Sr2Ni2Zn15 [R-3m]; DFT-r2SCAN; d_NN(Zn–Zn) 2.50 angstrom; d_NN(Ni–Ni) 2.53 angstrom; first-neighbor distance r(Sr–Ni) 3.16 angstrom
Tl2UBr6 [P-1]; r2SCAN+rVV10; first-neighbor distance r(U–Br) 2.76 angstrom; first-neighbor distance r(Tl–Br) 3.35 angstrom
Ra2BiAt [R-3m]; r2SCAN+rVV10; first-neighbor distance r(Ra–Bi) 3.57 angstrom; first-neighbor distance r(Ra–At) 3.90 angstrom
Sc2VPd9 [P4/mmm]; DFT-r2SCAN; d_NN(Pd–Pd) 2.72 angstrom; first-neighbor distance r(V–Pd) 2.72 angstrom; first-neighbor distance r(Sc–Pd) 2.78 angstrom
TiWCo6 [Cmmm]; DFT-r2SCAN; first-neighbor distance r(Ti–Co) 2.48 angstrom; d_NN(Co–Co) 2.50 angstrom; first-neighbor distance r(W–Co) 2.51 angstrom
Pb2Gd2O7 pyrochlore; DFT-r2SCAN; first-neighbor distance r(Pb–O) 2.16 angstrom; first-neighbor distance r(Gd–O) 2.33 angstrom
SrPt3P [P4mm]; DFT-r2SCAN; first-neighbor distance r(Pt–P) 2.25 angstrom; first-neighbor distance r(Sr–Pt) 3.02 angstrom
Rb2PbUTe4 [P2/m]; r2SCAN+rVV10; first-neighbor distance r(U–Te) 3.03 angstrom; first-neighbor distance r(Pb–Te) 3.24 angstrom; first-neighbor distance r(Rb–Te) 3.56 angstrom
HgCd2O2Cl2 [C2/m]; DFT-r2SCAN; first-neighbor distance r(Hg–O) 2.01 angstrom; first-neighbor distance r(Cd–O) 2.26 angstrom; first-neighbor distance r(Cd–Cl) 2.67 angstrom
Rb2K2OI2 [I4/mmm]; r2SCAN+rVV10; first-neighbor distance r(K–O) 2.64 angstrom; first-neighbor distance r(Rb–O) 2.68 angstrom; first-neighbor distance r(K–I) 3.67 angstrom
Sr2AgAu3Ge4 [P-4m2]; DFT-r2SCAN; first-neighbor distance r(Au–Ge) 2.54 angstrom; first-neighbor distance r(Ag–Ge) 2.66 angstrom; first-neighbor distance r(Sr–Ge) 3.39 angstrom
CdAs [Pbca]; DFT-r2SCAN; d_NN(As–As) 2.45 angstrom; first-neighbor distance r(Cd–As) 2.65 angstrom
Ra2CuHgO4 [P4/mmm]; DFT-r2SCAN; first-neighbor distance r(Cu–O) 1.97 angstrom; first-neighbor distance r(Hg–O) 1.97 angstrom; first-neighbor distance r(Ra–O) 2.79 angstrom
Cs2Pm2ZrS6 [C2/m]; r2SCAN+rVV10; first-neighbor distance r(Zr–S) 2.60 angstrom; first-neighbor distance r(Pm–S) 2.81 angstrom; first-neighbor distance r(Cs–S) 3.45 angstrom
KSn3Br7 [C2/m]; r2SCAN+rVV10; first-neighbor distance r(Sn–Br) 2.94 angstrom; first-neighbor distance r(K–Br) 3.27 angstrom
Ba2SrCaS4 [P2/m]; r2SCAN+rVV10; first-neighbor distance r(Ca–S) 2.95 angstrom; first-neighbor distance r(Sr–S) 3.00 angstrom; first-neighbor distance r(Ba–S) 3.12 angstrom
SrAu10Zn2 [Fmmm]; DFT-r2SCAN; first-neighbor distance r(Au–Zn) 2.67 angstrom; d_NN(Au–Au) 2.74 angstrom; first-neighbor distance r(Sr–Au) 3.22 angstrom
Zr5Ga [Cmmm]; DFT-r2SCAN; d_NN(Zr–Zr) 3.08 angstrom; first-neighbor distance r(Zr–Ga) 3.09 angstrom
KAcCoO4 [P21/m]; r2SCAN+U; first-neighbor distance r(Co–O) 1.79 angstrom; first-neighbor distance r(Ac–O) 2.51 angstrom; first-neighbor distance r(K–O) 2.67 angstrom
Hf4Co3Cu [Pmm2]; DFT-r2SCAN; first-neighbor distance r(Hf–Co) 2.56 angstrom; first-neighbor distance r(Co–Cu) 2.59 angstrom
NaTeO2Cl [P21/m]; DFT-r2SCAN; first-neighbor distance r(Te–O) 1.82 angstrom; first-neighbor distance r(Na–O) 2.39 angstrom; first-neighbor distance r(Na–Cl) 2.75 angstrom
Ni2Pt6Ga [P42/mnm]; DFT-r2SCAN; first-neighbor distance r(Pt–Ga) 2.58 angstrom; first-neighbor distance r(Ni–Pt) 2.65 angstrom
Cs2Sr2BiAs [P4mm]; r2SCAN+rVV10; first-neighbor distance r(Sr–As) 3.15 angstrom; first-neighbor distance r(Sr–Bi) 3.35 angstrom; first-neighbor distance r(Cs–Bi) 3.73 angstrom; first-neighbor distance r(Cs–As) 3.76 angstrom
Au3In2 [P-3m1]; DFT-r2SCAN; first-neighbor distance r(Au–In) 2.76 angstrom; d_NN(Au–Au) 2.89 angstrom
Zr3Fe3CuGe2 [P-62m]; DFT-r2SCAN; first-neighbor distance r(Fe–Cu) 2.47 angstrom; first-neighbor distance r(Fe–Ge) 2.60 angstrom; first-neighbor distance r(Zr–Cu) 2.67 angstrom
C16H15N2O3P [P-1]; r2SCAN+rVV10; first-neighbor distance r(H–O) 1.02 angstrom; first-neighbor distance r(C–H) 1.08 angstrom; first-neighbor distance r(H–N) 1.08 angstrom; first-neighbor distance r(C–N) 1.33 angstrom; d_NN(C–C) 1.38 angstrom; first-neighbor distance r(P–O) 1.51 angstrom
Ca2Rh3PtSi4 [P-4m2]; DFT-r2SCAN; first-neighbor distance r(Rh–Si) 2.41 angstrom; first-neighbor distance r(Pt–Si) 2.44 angstrom; first-neighbor distance r(Ca–Rh) 3.11 angstrom
TbHI2 [R3m]; r2SCAN+rVV10; first-neighbor distance r(Tb–H) 2.30 angstrom; first-neighbor distance r(Tb–I) 3.12 angstrom
Sr3PdAs4 [Immm]; r2SCAN+rVV10; d_NN(As–As) 2.49 angstrom; first-neighbor distance r(Pd–As) 2.50 angstrom; first-neighbor distance r(Sr–As) 3.10 angstrom
LiSc2MgHg4 [R-3m]; DFT-r2SCAN; first-neighbor distance r(Li–Hg) 2.89 angstrom; first-neighbor distance r(Sc–Hg) 2.92 angstrom; first-neighbor distance r(Mg–Hg) 2.99 angstrom
LiEu3SiO4Cl3 [Pmna]; DFT-r2SCAN; first-neighbor distance r(Si–O) 1.63 angstrom; first-neighbor distance r(Li–O) 1.93 angstrom; first-neighbor distance r(Eu–O) 2.40 angstrom; first-neighbor distance r(Li–Cl) 2.54 angstrom
Mg5Zn3 [I4/mmm]; DFT-r2SCAN; first-neighbor distance r(Mg–Zn) 2.81 angstrom; d_NN(Mg–Mg) 3.03 angstrom